Simulation summary

We ran RPBE ΔSCF on r2SCAN+rVV10 geometries on a Cl atom (bonded to 3 Cu of the surface; one of 3 alike) of the adsorbed product of the step MoCl3* → MoCl2* + Cl* (earlier: MoCl5 dissociates at its bond to Cl, then the fragment gives Cl to the face) on bare Cu(111) (coverage 1.14 per nm²) (remark: not checked against measurements; the product may have lower forms) and found that its Cl 2p3/2 core-level shift (CLS) from Cl bound to H in gas-phase HCl after conversion to the vacuum scale by adding the adsorbate-free surface's work function is -4.41 eV.
When a Cl atom (in Cl2Hf; bonded to Hf; one of 2 alike) of the adsorbed product of the step O-H* + O-HfCl3* → (O)2HfCl2* + HCl (earlier: HfCl4 binds at O-H and loses Cl as HCl) on Si(100)-(2×1) with every dimer capped by one OH and one H, the OH groups aligned on one side of the row (coverage 0.85 per nm²) is calculated with HSE06 ΔSCF on r2SCAN+rVV10 geometries (remark: not checked against measurements; the product may have lower forms), the Cl 2p3/2 binding energy shift relative to Cl bonded to Hf in gas-phase HfCl4 is -2.07 eV.